First-principles data

* orthorhombic GeSi3Sn2 [Imm2, no. 44]: DFT (LDA) formation energy 0.11 eV/atom
* orthorhombic CdIn2S4 [Ama2, no. 40]: DFT (r2SCAN) density 4.251 g/cm³, mean distance to the nearest neighbour 2.467 Å, lattice constant a 8.074 Å, lattice constant b 8.084 Å, lattice constant c 11.26 Å [experiment: CdIn2S4 (Fd-3m): density 5 g/cm³]